Computed values

isolated He⁰–Ir⁰ atom pair, lowest electronic state found, relative to the separated-atom limit by scalar-relativistic CCSD(T) (remark: not checked against measurements) -> interatomic potential at 0.1 Å 9429.7 eV, interatomic potential at 0.125 Å 6432.2 eV, interatomic potential at 0.15 Å 4582.4 eV, interatomic potential at 0.2 Å 2532.7 eV, interatomic potential at 0.25 Å 1541.2 eV, interatomic potential at 0.3 Å 1010.1 eV
an isolated pair of neutral V and Cu atoms, lowest electronic state found, relative to the separate atoms by scalar-relativistic CCSD(T) (remark: not checked against measurements) -> interatomic potential at 0.6 Å 584.8 eV, interatomic potential at 0.7 Å 326.0 eV, interatomic potential at 0.8 Å 193.5 eV, interatomic potential at 0.9 Å 118.5 eV, interatomic potential at 1 Å 73.09 eV, interatomic potential at 1.4 Å 10.51 eV